Computed values

compound	system	functional	nearest-neighbour Co_ads–Si_surf distance [Å]	shortest bond from adsorbate Co to surface Co [Å]	Co-C bond length of the adsorbed species [Å]	C-O bond length of the adsorbed species [Å]
Co(CO) adsorbate on the Co/Si-terminated CoSi(100) slab with a pre-existing Si adlayer of 12.8 atoms nm⁻²	A = 1.17 nm²	rev-vdW-DF2	2.26	2.57	1.75	1.16